DFT results

crystal; method; remark; result
H in Rh containing 10 ppm Cu at 145 °C; LDA; -; "trap's binding energy 0.0765 eV; log10 of the apparent D in m²/s -13.04; log10 of the apparent Sieverts' constant in mol/(m³ Pa^½) 0.142; log10 of the permeability in mol/(m s Pa^½) -12.90"
H in W with 1000 ppm Ir at 300 °C; LDA; -; "trap's binding energy 0.357 eV; log10 of the apparent D in m²/s -8.876; log10 of the apparent Sieverts' constant in mol/(m³ Pa^½) -5.87; log10 of the permeability in mol/(m s Pa^½) -14.74"
H in Rh with 10000 ppm Ti at 150 °C and +0.75 GPa; PBE; positive pressure is hydrostatic tension; trap's binding energy 0.0322 eV
H in W containing 1000 ppm Os at 300 °C; LDA; -; "trap's binding energy 0.120 eV; log10 of the apparent D in m²/s -8.382; log10 of the apparent Sieverts' constant in mol/(m³ Pa^½) -6.36; log10 of the permeability in mol/(m s Pa^½) -14.74"
H in W with 10 ppm Nb at 250 °C; LDA; -; "trap's binding energy 0.131 eV; log10 of the permeability in mol/(m s Pa^½) -15.44"